Simulation summary

## clean (10-10) face of AlN, reaction GeH4(g) → GeH3* + H* (dissociative adsorption; GeH3 goes to the N atom and H to the Al atom) at two bonded surface atoms (bare Al and bare N), 1.23 nm² surface cell
transition-state theory on r²SCAN+rVV10 results
remark: this method missed its lab check on barriers
log10 of the rate of crossing the barrier in s⁻¹ (from the gas at 1 Torr, per free site, 1100 °C): 3.4
log10 of the rate of crossing the barrier in s⁻¹ (from the gas at 1 Torr, per free site, 1350 °C): 3.4
log10 of the rate of crossing the barrier in s⁻¹ (from the gas at 1 Torr, per free site, 1600 °C): 3.4
log10 of the rate constant of crossing the barrier in s⁻¹ (from the adsorbed state, 1100 °C): 10.8
log10 of the rate constant of crossing the barrier in s⁻¹ (from the adsorbed state, 1350 °C): 11.0
log10 of the rate constant of crossing the barrier in s⁻¹ (from the adsorbed state, 1600 °C): 11.1

## α-cristobalite SiO2(101) with 4.9 single silanols per nm², reaction O-H* + POCl3 → O-POCl2* + HCl (first ligand exchange), 1.63 nm² cell
transition-state theory on r²SCAN+rVV10 results
remark: this method missed its lab check on barriers
log10 of the rate of crossing the barrier in s⁻¹ (from the gas at 1 Torr, per free site, 100 °C): -12.2
log10 of the rate of crossing the barrier in s⁻¹ (from the gas at 1 Torr, per free site, 200 °C): -9.7
log10 of the rate of crossing the barrier in s⁻¹ (from the gas at 1 Torr, per free site, 300 °C): -8.0
log10 of the rate of crossing the barrier in s⁻¹ (from the gas at 1 Torr, per free site, 400 °C): -6.8
log10 of the rate constant of crossing the barrier in s⁻¹ (from the adsorbed state, 100 °C): -8.8
log10 of the rate constant of crossing the barrier in s⁻¹ (from the adsorbed state, 200 °C): -4.5

## amorphous InGaZnO4 with 6.9 OH per nm², reaction O-HfCl3* + H2O → O-HfCl2(OH)* + HCl (co-reactant's ligand exchange; following O-H* + HfCl4 → O-HfCl3* + HCl; the grafted Hf is bonded to one O and one OH of the surface), 1.16 nm² cell
transition-state theory on r²SCAN+rVV10 results
remark: this method missed its lab check on barriers; a higher saddle may lie on the way; one patch of a glass that a learned potential made; other bonds change too; the products lie above the transition state; the reference surface relaxed to a lower form; the saddle may be that of another motion
log10 of the rate of crossing the barrier in s⁻¹ (from the gas at 1 Torr, per free site, 300 °C): 2.5
log10 of the rate of crossing the barrier in s⁻¹ (from the gas at 1 Torr, per free site, 400 °C): 2.7
log10 of the rate constant of crossing the barrier in s⁻¹ (from the adsorbed state, 100 °C): -2.6
log10 of the rate constant of crossing the barrier in s⁻¹ (from the adsorbed state, 200 °C): 0.9
log10 of the rate constant of crossing the barrier in s⁻¹ (from the adsorbed state, 300 °C): 3.2
log10 of the rate constant of crossing the barrier in s⁻¹ (from the adsorbed state, 400 °C): 4.8

## germanium (100)-(2×1) surface, dimer dangling bonds each saturated by one H, reaction Ge-H* + TiCl4 → Ge-Cl* + TiHCl3 (ligand's swap with surface hydrogen), 1.28 nm² surface cell
transition-state theory on HSE06-D3(BJ)//r²SCAN+rVV10 with a ωB97M-V cluster correction results
remark: not checked against measurements; the products lie above the transition state
log10 of the rate of crossing the barrier in s⁻¹ (from the gas at 1 Torr, per free site, 100 °C): -7.0
log10 of the rate of crossing the barrier in s⁻¹ (from the gas at 1 Torr, per free site, 200 °C): -5.2
log10 of the rate of crossing the barrier in s⁻¹ (from the gas at 1 Torr, per free site, 300 °C): -4.1
log10 of the rate of crossing the barrier in s⁻¹ (from the gas at 1 Torr, per free site, 400 °C): -3.2
log10 of the rate constant of crossing the barrier in s⁻¹ (from the adsorbed state, 100 °C): -3.1
log10 of the rate constant of crossing the barrier in s⁻¹ (from the adsorbed state, 200 °C): 0.1

## clean InP(001)-2×4 with mixed dimers, reaction Bi(CH3)3(g) → Bi(CH3)2* + CH3* (dissociative adsorption; Bi(CH3)2 goes to the In atom and CH3 to the P atom) at the two atoms of one dimer (bare In and bare P), 2.77 nm² cell
transition-state theory on RPBE//r²SCAN+rVV10 results
remark: r2SCAN+rVV10 missed its lab check on barriers
log10 of the rate of crossing the barrier in s⁻¹ (from the gas at 1 Torr, per free site, 400 °C): -13.6
log10 of the rate of crossing the barrier in s⁻¹ (from the gas at 1 Torr, per free site, 550 °C): -10.8
log10 of the rate of crossing the barrier in s⁻¹ (from the gas at 1 Torr, per free site, 700 °C): -8.8

## bare Al(111) facet, reaction SiH2Cl2 → SiH2Cl* + Cl* (dissociative adsorption), 1.10 nm² surface cell
transition-state theory on rev-vdW-DF2//r²SCAN+rVV10 results
remark: r2SCAN+rVV10 missed its lab check on barriers; a higher saddle may lie on the way; a lower path may exist
log10 of the rate of crossing the barrier in s⁻¹ (from the gas at 1 Torr, per free site, 100 °C): -2.7
log10 of the rate of crossing the barrier in s⁻¹ (from the gas at 1 Torr, per free site, 200 °C): -1.7
log10 of the rate of crossing the barrier in s⁻¹ (from the gas at 1 Torr, per free site, 300 °C): -1.1
log10 of the rate of crossing the barrier in s⁻¹ (from the gas at 1 Torr, per free site, 400 °C): -0.6
log10 of the rate constant of crossing the barrier in s⁻¹ (from the adsorbed state, 100 °C): -2.5
log10 of the rate constant of crossing the barrier in s⁻¹ (from the adsorbed state, 200 °C): 0.7

## LaCl₃ (10-10) surface, ligand transfer Cl* + HCOOH → HCOO* + HCl, which hands HCOO to a top La atom (originally bonded to 8 Cl), 1.96 nm² surface cell
transition-state theory on r²SCAN+rVV10 results
remark: this method missed its lab check on barriers
log10 of the rate of crossing the barrier in s⁻¹ (from the gas at 1 Torr, per free site, 250 °C): -0.4
log10 of the rate of crossing the barrier in s⁻¹ (from the gas at 1 Torr, per free site, 350 °C): -0.1
log10 of the rate constant of crossing the barrier in s⁻¹ (from the adsorbed state, 150 °C): -1.9
log10 of the rate constant of crossing the barrier in s⁻¹ (from the adsorbed state, 250 °C): 0.8
log10 of the rate constant of crossing the barrier in s⁻¹ (from the adsorbed state, 350 °C): 2.7

## Si₀.₅Ge₀.₅(100)-(2×1):H (one H per dimer atom), etch step (*Ge)(*Si)GeF2 + HF(g) → (*Si)GeF3 + *GeH (HF breaking the Ge-Ge back bond; once the site has reacted with 1 HF), at the Ge whose 2.43 Å bond ruptures, initially bound to F at 1.75 and 1.77 Å, Si at 2.39 Å and Ge at 2.43 Å, lateral cell area 1.22 nm²
transition-state theory on HSE06-D3(BJ)//r²SCAN+rVV10 results
remark: r2SCAN+rVV10 missed its lab check on barriers; one random arrangement of the alloy
log10 of the rate of crossing the barrier in s⁻¹ (from the gas at 1 Torr, per free site, 25 °C): -24.6
log10 of the rate of crossing the barrier in s⁻¹ (from the gas at 1 Torr, per free site, 250 °C): -12.8
log10 of the rate of crossing the barrier in s⁻¹ (from the gas at 1 Torr, per free site, 600 °C): -6.4
log10 of the rate constant of crossing the barrier in s⁻¹ (from the adsorbed state, 25 °C): -20.9
log10 of the rate constant of crossing the barrier in s⁻¹ (from the adsorbed state, 250 °C): -6.6
log10 of the rate constant of crossing the barrier in s⁻¹ (from the adsorbed state, 600 °C): 1.0

## Cl-Si(100) surface (2×1, 1 Cl on each dimer atom), etch step (*O)2(*SiCl)SiCl + Cl2(g) → (*O)2SiCl2 + *SiCl2 (Cl2 breaking the Si-Si dimer bond; O inserted in two of its back bonds), 1.18 nm² surface cell
transition-state theory on HSE06-D3(BJ)//r²SCAN+rVV10 with a CCSD(T) cluster correction results
remark: r2SCAN+rVV10 missed its lab check on barriers; a lower path may exist
log10 of the rate of crossing the barrier in s⁻¹ (from the gas at 1 Torr, per free site, 25 °C): -16.0
log10 of the rate of crossing the barrier in s⁻¹ (from the gas at 1 Torr, per free site, 250 °C): -8.1
log10 of the rate of crossing the barrier in s⁻¹ (from the gas at 1 Torr, per free site, 600 °C): -3.8
log10 of the rate constant of crossing the barrier in s⁻¹ (from the adsorbed state, 25 °C): -9.0
log10 of the rate constant of crossing the barrier in s⁻¹ (from the adsorbed state, 250 °C): -0.3

## bare hex-La₂O₃(0001), etch step CH2F2(g) → CH2F (on 1 La and 1 O) + F (on 3 La), with the surface's La-O formed (CH2F2 breaking its C-F bond), 1.20 nm² surface cell
transition-state theory on rev-vdW-DF2//r²SCAN+rVV10 results
remark: not checked against measurements; a lower path may exist
log10 of the rate of crossing the barrier in s⁻¹ (from the gas at 1 Torr, per free site, 25 °C): -24.7
log10 of the rate of crossing the barrier in s⁻¹ (from the gas at 1 Torr, per free site, 250 °C): -13.1
log10 of the rate of crossing the barrier in s⁻¹ (from the gas at 1 Torr, per free site, 600 °C): -6.8
log10 of the rate constant of crossing the barrier in s⁻¹ (from the adsorbed state, 25 °C): -18.5
log10 of the rate constant of crossing the barrier in s⁻¹ (from the adsorbed state, 250 °C): -5.0
log10 of the rate constant of crossing the barrier in s⁻¹ (from the adsorbed state, 600 °C): 2.2

## 5-coordinated surface site of GaF₃ (01-12), ligand transfer F* + SiCl3(CH3) → Cl* + SiFCl2(CH3), which hands Cl to a top Ga atom (originally bonded to 5 F), 2.01 nm² surface cell
transition-state theory on ωB97M-V//r²SCAN+rVV10 results
remark: r2SCAN+rVV10 missed its lab check on barriers
log10 of the rate of crossing the barrier in s⁻¹ (from the gas at 1 Torr, per free site, 150 °C): 4.4
log10 of the rate of crossing the barrier in s⁻¹ (from the gas at 1 Torr, per free site, 250 °C): 3.5
log10 of the rate of crossing the barrier in s⁻¹ (from the gas at 1 Torr, per free site, 350 °C): 3.0
log10 of the rate constant of crossing the barrier in s⁻¹ (from the adsorbed state, 150 °C): 7.3
log10 of the rate constant of crossing the barrier in s⁻¹ (from the adsorbed state, 250 °C): 8.2
log10 of the rate constant of crossing the barrier in s⁻¹ (from the adsorbed state, 350 °C): 8.9

## (0001) surface of β-Si₃N₄ with 6.0 NH₂ nm⁻² and 6.0 NH nm⁻², etch step (*N)2GeF2 + HF(g) → (*N)GeF3···*NH (HF adding across the Ge-N back bond; once the site has reacted with 1 HF; Ge in place of the reacting Si atom; the site also has a dative bond to *NH2), 1.50 nm² surface cell
transition-state theory on r²SCAN+rVV10 results
remark: this method missed its lab check on barriers
log10 of the rate of crossing the barrier in s⁻¹ (from the gas at 1 Torr, per free site, 250 °C): 4.3
log10 of the rate of crossing the barrier in s⁻¹ (from the gas at 1 Torr, per free site, 600 °C): 3.3
log10 of the rate constant of crossing the barrier in s⁻¹ (from the adsorbed state, 25 °C): 1.3
log10 of the rate constant of crossing the barrier in s⁻¹ (from the adsorbed state, 250 °C): 6.0
log10 of the rate constant of crossing the barrier in s⁻¹ (from the adsorbed state, 600 °C): 8.5

## otherwise clean (001) surface of InAs in the β2(2×4) structure, reaction H2(g) + Cl* → H* + HCl(g) (exchange with a surface group; the molecule's H atom bonds to the surface group's Cl atom, and the rest of the molecule stays on the surface) at a surface In atom at the trench's edge, As-H at a neighbouring site, 2.96 nm² periodic surface cell
transition-state theory on RPBE//r²SCAN+rVV10 results
remark: not checked against measurements
log10 of the rate of crossing the barrier in s⁻¹ (from the gas at 1 Torr, per free site, 400 °C): -7.1
log10 of the rate of crossing the barrier in s⁻¹ (from the gas at 1 Torr, per free site, 550 °C): -5.2
log10 of the rate of crossing the barrier in s⁻¹ (from the gas at 1 Torr, per free site, 700 °C): -3.9

## clean InN(0001)-2×2 with In adatoms, reaction C3H8(g) → CH(CH3)2* + H* (dissociative adsorption; CH(CH3)2 goes to the In adatom and H to the In rest atom) at an adatom and the nearest rest atom (bare In and bare In), 1.30 nm² cell
transition-state theory on rev-vdW-DF2//r²SCAN+rVV10 results
remark: r2SCAN+rVV10 missed its lab check on barriers; its electronic state is in doubt; the path was followed in a higher electronic state
log10 of the rate of crossing the barrier in s⁻¹ (from the gas at 1 Torr, per free site, 400 °C): -8.0
log10 of the rate of crossing the barrier in s⁻¹ (from the gas at 1 Torr, per free site, 550 °C): -6.1
log10 of the rate of crossing the barrier in s⁻¹ (from the gas at 1 Torr, per free site, 700 °C): -4.8

## clean β2(2×4) reconstruction of GaAs(001), reaction Sb(CH3)3(g) → Sb(CH3)2* + CH3* (dissociative adsorption) at the two atoms of one dimer (bare As and bare As), top dimer, 2.55 nm² surface cell
transition-state theory on RPBE//r²SCAN+rVV10 results
remark: r2SCAN+rVV10 missed its lab check on barriers; a higher saddle may lie on the way
log10 of the rate of crossing the barrier in s⁻¹ (from the gas at 1 Torr, per free site, 400 °C): -18.8
log10 of the rate of crossing the barrier in s⁻¹ (from the gas at 1 Torr, per free site, 550 °C): -15.1
log10 of the rate of crossing the barrier in s⁻¹ (from the gas at 1 Torr, per free site, 700 °C): -12.5

## bare monoclinic ZrO2(-111), ligand transfer O* + COCl2 → O-COCl* + Cl*, which hands Cl to a top Zr atom (originally bonded to 6 O), 1.33 nm² cell
transition-state theory on rev-vdW-DF2//r²SCAN+rVV10 results
remark: not checked against measurements; a lower path may exist
log10 of the rate of crossing the barrier in s⁻¹ (from the gas at 1 Torr, per free site, 350 °C): 4.4
log10 of the rate constant of crossing the barrier in s⁻¹ (from the adsorbed state, 150 °C): 10.3
log10 of the rate constant of crossing the barrier in s⁻¹ (from the adsorbed state, 250 °C): 10.7
log10 of the rate constant of crossing the barrier in s⁻¹ (from the adsorbed state, 350 °C): 10.9

## 0.5 ML O/W(110) in the (2×1) phase with O in threefold hollows, reaction H2 → H* + H* (dissociative adsorption), 1.13 nm² surface cell
transition-state theory on rev-vdW-DF2//r²SCAN+rVV10 results
remark: r2SCAN+rVV10 missed its lab check on barriers; a barrierless path may exist
log10 of the rate of crossing the barrier in s⁻¹ (from the gas at 1 Torr, per free site, 100 °C): 3.5
log10 of the rate of crossing the barrier in s⁻¹ (from the gas at 1 Torr, per free site, 200 °C): 3.8
log10 of the rate of crossing the barrier in s⁻¹ (from the gas at 1 Torr, per free site, 300 °C): 4.0
log10 of the rate of crossing the barrier in s⁻¹ (from the gas at 1 Torr, per free site, 400 °C): 4.2

## GaN (10-10) facet with one Ga–NH₂ bond per top Ga and one N–H bond per top N, reaction N-GaCl2* + NH3 → N-GaCl(NH2)* + HCl (co-reactant's ligand exchange; following N-H* + GaCl3 → N-GaCl2* + HCl; the grafted Ga is bonded to one N and one NH2 of the surface), 0.99 nm² supercell
transition-state theory on HSE06-D3(BJ)//r²SCAN+rVV10 results
remark: r2SCAN+rVV10 missed its lab check on barriers; a higher saddle may lie on the way; the products lie above the transition state
log10 of the rate of crossing the barrier in s⁻¹ (from the gas at 1 Torr, per free site, 100 °C): -4.3
log10 of the rate of crossing the barrier in s⁻¹ (from the gas at 1 Torr, per free site, 200 °C): -3.0
log10 of the rate of crossing the barrier in s⁻¹ (from the gas at 1 Torr, per free site, 300 °C): -2.2
log10 of the rate of crossing the barrier in s⁻¹ (from the gas at 1 Torr, per free site, 400 °C): -1.6
log10 of the rate constant of crossing the barrier in s⁻¹ (from the adsorbed state, 100 °C): 0.0
log10 of the rate constant of crossing the barrier in s⁻¹ (from the adsorbed state, 200 °C): 2.4

## 4H-SiC(000-1) with a monolayer of H (one on each outermost C atom), etch step (*Si)3CH + HCl(g) → (*Si)3CCl + H2(g) (HCl replacing H), 0.98 nm² surface cell
transition-state theory on RPBE//r²SCAN+rVV10 results
remark: r2SCAN+rVV10 missed its lab check on barriers; on the hexagonally stacked one of this polytype's two terraces
log10 of the rate of crossing the barrier in s⁻¹ (from the gas at 1 Torr, per free site, 25 °C): -54.1
log10 of the rate of crossing the barrier in s⁻¹ (from the gas at 1 Torr, per free site, 250 °C): -29.0
log10 of the rate of crossing the barrier in s⁻¹ (from the gas at 1 Torr, per free site, 600 °C): -15.4

## hydroxylated bixbyite In2O3(111), with 3.4 bridging OH per nm², reaction O-InMe2* + N2O → O-InMe(OMe)* + N2 (oxidant's insertion; following O-H* + InMe3 → O-InMe2* + CH4; the grafted In is bonded to one O and one OH of the surface), 1.78 nm² cell
transition-state theory on HSE06-D3(BJ)//r²SCAN+rVV10 results
remark: not checked against measurements
log10 of the rate of crossing the barrier in s⁻¹ (from the gas at 1 Torr, per free site, 100 °C): -24.4
log10 of the rate of crossing the barrier in s⁻¹ (from the gas at 1 Torr, per free site, 200 °C): -18.5
log10 of the rate of crossing the barrier in s⁻¹ (from the gas at 1 Torr, per free site, 300 °C): -14.7
log10 of the rate of crossing the barrier in s⁻¹ (from the gas at 1 Torr, per free site, 400 °C): -12.0
log10 of the rate constant of crossing the barrier in s⁻¹ (from the adsorbed state, 100 °C): -18.5
log10 of the rate constant of crossing the barrier in s⁻¹ (from the adsorbed state, 200 °C): -11.8